Task: estimate the HSE06+D3(BJ) result for PtZr2S3Se3 [R3, #146].
Answer: calculated band gap 1.54 eV

Task: estimate the GW (G0W0 from r2SCAN) result for C4H5PO4S [P-1, #2].
Answer: calculated band gap 5.11 eV